First-principles data

Li2Ti4O9 (No. 165) by r2SCANh => atomic volume 10.0 Å³ per atom